First-principles data

formula & case & functional & remark & result \\
\hline
Mo atom adsorbed on the (321) surface of bcc Mo & unreconstructed surface & DFT (r2SCAN) & not checked against measurements & Vineyard frequency prefactor, [-111] crossing hop 5.0 THz; TS imaginary frequency, magnitude, across [-111] 1.5 THz \\
adsorbed Al atom on Al-terminated RhAl(111) (CsCl structure) & unreconstructed surface, lowest-energy termination & DFT (r2SCAN) & not checked against measurements; this ideal face wouldn't be stable in equilibrium & ν* (Vineyard) 12 THz; modulus of the imaginary vibrational frequency at the saddle point 2.9 THz \\